formula; space group; case; theory; remark; result
Zn6CdS7; R3m; +3.6% shear deformation between [11-20] and [0001]; PET-OMat-S (machine-learned potential); -; frequency of the lowest Γ-point optical mode (negative values denote imaginary frequencies) 32.31 cm^-1
Al2Ga2B2Sb3P3; C2; -; MACE-MPA-0 (machine-learned potential); -; mean atomic volume 21.2 A^3/atom
ZnSiSe3; R-3; -; r²SCAN; -; static dielectric constant 12.5
In4Al3P4Bi3; R3m; -; PET-MAD-S 1.6 (machine-learned potential); -; formation enthalpy -0.21 eV atom⁻¹
C11b Cr2Al; I4/mmm; +1% uniaxial strain along [100]; LDA; -; mean atomic volume 11.9 A^3/atom
VAuO3; R-3; -; HSE; -; max. Γ phonon freq. (computed cell) 833.7 cm^-1
SnYLaSe; R3m; -; GGA-PBEsol; -; "C13 53.11 GPa; C33 89.80 GPa; C44 54.99 GPa; polarization-averaged intraband plasma energy 2.384 eV; unscreened plasma energy in the basal plane 2.584 eV; free-carrier plasma energy in the c direction 1.923 eV"
AlGaHgS3Se; P1; -; LDA; -; "aggregate shear-wave velocity VS 2.195 km/s; elastic Debye temperature θD 259.2 K"
HfAg2LiNaS4; P-42m; biaxially strained by +2% in the (001) plane; rev-vdW-DF2; -; "strain energy 3.801 meV per atom; mean biaxial stress (tension positive) 1.301 GPa"
tetradymite-type Sb2SeTe2; R-3m; -; optPBE-vdW; -; frequency of the lowest Γ-point optical mode (negative values denote imaginary frequencies) 42.16 cm^-1
CsSiTe3; P-1; -; HSE; without LO-TO splitting; maximum zone-center phonon frequency (no LO-TO splitting) 403 cm^-1
Rb3ClBr2; P-3m1; -; WC; -; mean atomic volume 38.6 A^3/atom